At the HSE06 hybrid DFT level, ZnAuPd2 (#123) shows an elastic constant C33 of 163.9 GPa, an elastic constant C44 of 86.57 GPa, a ν_VRH of 0.384, a vL (polycrystal) of 3.942 km/s, a transverse wave speed cT in a polycrystalline solid of 1.710 km/s and a θD from elastic constants of 231.1 K.